Calculated properties

Q: What does harmonic transition-state theory on rev-vdW-DF2 give for the reaction Ti(NH3)I4* → Ti(NH3)I3* + I* on N/Ti-terminated TiN(100) (remark: this method missed its lab check on barriers)?
A: The log10 k_fwd (s⁻¹) at 200 °C is 6.9, the log10 k_fwd (s⁻¹) at 300 °C is 7.9, the log10 k_fwd (s⁻¹) at 400 °C is 8.5 and the log10 of the reverse reaction rate per site in s⁻¹ at unit coverages and 300 °C is 9.7.

Q: What does harmonic transition-state theory on r²SCAN+rVV10//rev-vdW-DF2 give for *Ir(CH2CHCH2)(CO)3 + *O → *Ir(CO)3 + *CH2CH(CH2)O on Ir(211) (remark: the same calculation in rev-vdW-DF2 missed its lab check on barriers; the barrier may be far too high, as the path may not begin at the reactant's lowest pose; only an estimate, as no saddle converged; further bonds break past the saddle)?
A: The log10 of the forward rate constant in s⁻¹ at 200 °C, per site at unit coverages is -2.8, the log10 of the forward rate constant in s⁻¹ at 300 °C, per site at unit coverages is 0.1, the log10 of the forward rate constant in s⁻¹ at 400 °C, per site at unit coverages is 2.2 and the log10 of the reverse reaction rate per site in s⁻¹ at unit coverages and 300 °C is -7.9.